Computed values

PBEsol run on IrRh4 (I4/m) finished: average volume per atom = 13.6 Å³/atom
HSE06 run on C18H4I4N4S4 (P-1), under an applied pressure of 2 GPa finished: computed direct gap E_g,dir = 2.039 eV